DFT results

| crystal | space group | case | functional | remark | surface energy σ [J/m²] |
|---|---|---|---|---|---|
| Sr₂Ca₂Mg(110) surface | I4/mmm, tetragonal | 5.9 Å film | MACE-MPA-0 (machine-learned potential) | - | 0.4 |
| TaPd(110) surface | P4/mmm, tetragonal | 9.8 Å film | DFT (LDA) | doubtful: it includes the strain energy of another functional's geometry | 2.7 |
| KRhSe2 | P-3m1 | (11-20) surface, 9.6 Å film | DFT (LDA) | doubtful: it includes the strain energy of another functional's geometry | 0.8 |
| ordered AlP₀.₅As₀.₅(100) surface | Pmn2₁, orthorhombic | 9.8 Å film | PET-OMAD-S (machine-learned potential) | - | 0.8 |
| Zn₂ZrF₈(110) surface | C2/m, monoclinic | 11.2 Å film | PET-MAD-S 1.6 (machine-learned potential) | - | 0.9 |
| ZrNiSi(112̄0) surface | P6₃mc, hexagonal | 6.0 Å film | HSE12s | doubtful: it includes the strain energy of another functional's geometry | 2.3 |
| CaSe₂O₅(001) surface | C2/c, monoclinic | 5.4 Å film | DFT-r2SCAN | - | 0.3 |
| AuZn₂Ga(110) surface | P4/mmm, tetragonal | 7.4 Å film | DFT-PBEsol | - | 0.6 |
| Li₂UN₂(112̄0) surface | P3̄m1, trigonal | 3.4 Å film | PBEsol+D4 | - | 1.4 |
| ScSeS(100) surface | P1̄, triclinic | 3.7 Å film | DFT-PBEsol | - | 0.6 |
| beta-PtO₂(110) surface | - | 12.7 Å film | HSE12 | doubtful: it includes the strain energy of another functional's geometry | 1.9 |
| TiNb₂Ru₃(112̄0) surface | P3̄m1, trigonal | 4.4 Å film | r2SCAN+SOC | doubtful: it includes the strain energy of another functional's geometry | 2.1 |